Formula & System & Method & Remark & Result \\
\hline
amorphous In-Ga oxide (In:Ga = 1:2) & Ga atom (bonded to 4 O; to 5 O without the defect; 2.47 Å from the defect) at an O vacancy holding one H (charge -1; as H on metal; the missing O was bonded to 3 Ga; nearest metals Ga at 1.9 Å, Ga at 2.2 Å, Ga at 2.5 Å, Ga at 2.5 Å and Ga at 2.9 Å) & LAK on r²SCAN geometries & such values missed their lab check; a learned potential made the glass; metals trap two of the electrons, and in HSE06 such forms are almost never as stable as charge +1; includes a lasting rearrangement of the glass & quadrupole coupling C_Q of ⁷¹Ga 29.3 MHz \\
amorphous In-Ga oxide (In:Ga = 1:5) & Ga atom (bonded to 4 O at 1.81 to 1.88 Å), defect-free, quenched sample 4 & r2SCAN meta-GGA & such values missed their lab check; a learned potential made the glass & quadrupole coupling C_Q of ⁷¹Ga 22.9 MHz; field-gradient asymmetry η 0.49 \\
amorphous Ga-Zn oxide (Ga:Zn = 1:1) & Ga atom (bonded to 4 O; to 5 O without the defect; 3.94 Å from the defect) at an O vacancy holding one H (charge +1; as H on metal; the missing O was bonded to 1 Ga and 3 Zn; nearest metals Zn at 2.0 Å, Zn at 2.0 Å, Ga at 2.1 Å, Zn at 2.1 Å and Ga at 3.2 Å) & LAK on r²SCAN geometries & such values missed their lab check; a learned potential made the glass & quadrupole coupling C_Q of ⁷¹Ga 32.3 MHz \\
amorphous 2:3:1 indium-gallium-zinc oxide & Ga atom (bonded to 5 O; to 4 O without the defect; 3.73 Å from the defect) at an O vacancy with one H 2.9 Å away (charge -1; as H on metal; the missing O was bonded to 2 In and 2 Ga; the metals nearest to the vacant site are Zn at 0.9 Å, In at 2.2 Å, In at 2.4 Å, Ga at 2.6 Å and Zn at 3.4 Å) & r2SCAN meta-GGA & such values missed their lab check; a learned potential made the glass; metals trap two of the electrons, and in HSE06 such forms are almost never as stable as charge +1 & quadrupole coupling C_Q of ⁷¹Ga 17.1 MHz; field-gradient asymmetry η 0.51 \\
amorphous Ga-Zn-O with Ga:Zn = 2:1 & Ga atom (bonded to 5 O; 2.96 Å from the defect) at interstitial H (charge +1; as a hydroxyl; nearest metals Zn at 2.3 Å, Ga at 2.4 Å, Zn at 2.8 Å, Ga at 3.0 Å and Ga at 3.1 Å) & HSE06 on r²SCAN geometries & such values missed their lab check; a learned potential made the glass & quadrupole coupling C_Q of ⁷¹Ga -11.7 MHz \\
amorphous In-Ga-Zn oxide (In:Ga:Zn = 1:4:1) & Ga atom (bonded to 5 O; 2.72 Å from the defect) at interstitial H (charge -1; as a hydroxyl; nearest metals Ga at 2.2 Å, Ga at 2.7 Å, Ga at 2.7 Å, Ga at 2.8 Å and In at 3.0 Å) & HSE06 on r²SCAN geometries & such values missed their lab check; a learned potential made the glass; metals trap two of the electrons, and in HSE06 such forms are almost never as stable as charge +1; includes a lasting rearrangement of the glass & quadrupole coupling C_Q of ⁷¹Ga -23.8 MHz \\
amorphous In-Ga-O with In:Ga = 1:1 & Ga atom (bonded to 4 O; 3.70 Å from the defect) at an O vacancy (charge 0; the missing O was bonded to 3 Ga; nearest metals Ga at 1.4 Å, Ga at 1.9 Å, Ga at 2.3 Å, In at 3.4 Å and Ga at 3.7 Å) & LAK on r²SCAN geometries & such values missed their lab check; a learned potential made the glass & quadrupole coupling C_Q of ⁷¹Ga 13.5 MHz \\
non-crystalline Ga2O3 & Ga atom (bonded to 5 O; 3.24 Å from the defect) at an O vacancy with one H 2.4 Å away (charge -1; as H on metal; the missing O was bonded to 4 Ga; the metals nearest to the vacant site are Ga at 1.2 Å, Ga at 1.5 Å, Ga at 3.2 Å, Ga at 3.4 Å and Ga at 3.4 Å) & r2SCAN meta-GGA & such values missed their lab check; a learned potential made the glass; metals trap two of the electrons & quadrupole coupling C_Q of ⁷¹Ga 18.8 MHz; field-gradient asymmetry η 0.19 \\